Within r2SCAN meta-GGA, Hf3O4 [I-4m2, No. 119] is found to have a total magnetic moment per atom of 0.00 μB per atom.
PtZrIrS5 [P2/m, No. 10] was studied in r2SCAN+rVV10, where its total magnetic moment per atom equals 0.00 μB per atom.
Within r2SCAN meta-GGA, Fe6Zn [C2/m] is found to have a total magnetic moment per atom of 2.21 μB per atom.
NaPdZn [P4122] was studied in r2SCAN meta-GGA, where its total magnetic moment per atom equals 0.00 μB per atom.
CaNb6Ga [Pmma, No. 51] was studied in r2SCAN meta-GGA, where its total magnetic moment per atom equals 0.00 μB per atom.
Co2Mn2VO6(PO4) [C2, No. 5] was studied in r2SCAN+U, where its total magnetic moment per atom equals 0.00 μB per atom.
RhVS3 [Pna21, No. 33] was studied in r2SCAN+rVV10, where its total magnetic moment per atom equals 0.40 μB per atom.
CuFeO(AsO4) [C2/c] was studied in r2SCAN meta-GGA, where its total magnetic moment per atom equals 0.00 μB per atom.
Within r2SCAN+rVV10, Sc3Se4 [I4132, No. 214] is found to have a total magnetic moment per atom of 0.00 μB per atom.
Within r2SCAN meta-GGA, LaPdSb [P63mc] is found to have a total magnetic moment per atom of 0.00 μB per atom.
NaZnAl2N3 [Pnc2, No. 30] was studied in r2SCAN meta-GGA, where its total magnetic moment per atom equals 0.00 μB per atom.
Within r2SCAN+U, NiIn2O4 [Imma, No. 74] is found to have a total magnetic moment per atom of 0.00 μB per atom.
GeSe2S [Cc] was studied in r2SCAN meta-GGA, where its total magnetic moment per atom equals 0.00 μB per atom.
Within r2SCAN+rVV10, 4H-NbSe2 [P-6m2] (remark: the magnetic order is undecided) is found to have a total magnetic moment per atom of 0.29 μB per atom.
Within r2SCAN+rVV10, TlBiSe2 [R-3m, No. 166] is found to have a total magnetic moment per atom of 0.00 μB per atom.
Within r2SCAN meta-GGA, NiInGe [Pnma] is found to have a total magnetic moment per atom of 0.00 μB per atom.
Mn2VS4 [Cm, No. 8] was studied in r2SCAN+rVV10 (remark: the magnetic order is undecided), where its total magnetic moment per atom equals 0.00 μB per atom.
Within r2SCAN meta-GGA, CsAgF4 [I4/mcm, No. 140] is found to have a total magnetic moment per atom of 0.00 μB per atom.
BaIr2O5 [P-1, No. 2] was studied in r2SCAN meta-GGA, where its total magnetic moment per atom equals 0.00 μB per atom.
Within r2SCAN+U, Co2GeO5 [Pnnm] is found to have a total magnetic moment per atom of 0.25 μB per atom.
NiMoO3 [P6322, No. 182] was studied in r2SCAN+U, where its total magnetic moment per atom equals 0.00 μB per atom.
Cu5NbO4 [P1, No. 1] was studied in r2SCAN meta-GGA (remark: the magnetic order is undecided), where its total magnetic moment per atom equals 0.05 μB per atom.
Within r2SCAN meta-GGA, Mn2NiAs2 [P-4m2, No. 115] is found to have a total magnetic moment per atom of 0.00 μB per atom.
Within r2SCAN meta-GGA, AlTi3N5 [Cm, No. 8] is found to have a total magnetic moment per atom of 0.00 μB per atom.
Cs3Ba2Be3F13 [P63/m] was studied in r2SCAN meta-GGA, where its total magnetic moment per atom equals 0.00 μB per atom.
Within r2SCAN meta-GGA, Nb3Ge5 [P-4n2, No. 118] is found to have a total magnetic moment per atom of 0.00 μB per atom.
Within r2SCAN meta-GGA, Th4C5 [I-42d, No. 122] is found to have a total magnetic moment per atom of 0.00 μB per atom.
Within r2SCAN+rVV10, Ag5BiSeS3 [P-1, No. 2] is found to have a total magnetic moment per atom of 0.00 μB per atom.
Within r2SCAN+rVV10, Cu3AsP [P-3m1] is found to have a total magnetic moment per atom of 0.00 μB per atom.
Within r2SCAN+rVV10, Rb2TiNbSe4 [P3m1, No. 156] (remark: the magnetic order is undecided) is found to have a total magnetic moment per atom of 0.12 μB per atom.
Within r2SCAN meta-GGA, BeB9O13(OH)3 [P1] is found to have a total magnetic moment per atom of 0.00 μB per atom.
Within r2SCAN+rVV10, PtWCl6 [P-1] is found to have a total magnetic moment per atom of 0.00 μB per atom.